According to r²SCAN on HSE06 geometries, the P_N-As_N associate in wurtzite gallium nitride [P6_3mc] (charge +1, spin 1/2, about C1 symmetry, nucleus: Ga with 3 N at 1.92 to 1.93 Å and 1 As at 2.29 Å, 2.29 Å from the atom with the most spin, the higher in isotropic coupling's size of 2 such) has a ⁶⁹Ga nuclear quadrupole coupling eQV_zz/h of 12.3 MHz and an atomic spin population (Voronoi partitioning) of 0.001 electrons.
According to HSE, Be on Ga's site next to In on Ga's site in beta-Ga2O3 [C2/m] (charge +1, spin 1, on the Ga site with 4 O at a mean 1.84 Å and the Ga site with 6 O at a mean 2.00 Å, about C1 symmetry, nucleus: Ga with 4 O at 1.82 to 1.93 Å, 3.2 Å from the atom with the most spin) (remark: the sign means little, as η is near 1) has a ⁶⁹Ga nuclear quadrupole coupling eQV_zz/h of 30.1 MHz and an asymmetry parameter of the electric-field-gradient (EFG) tensor of 0.92.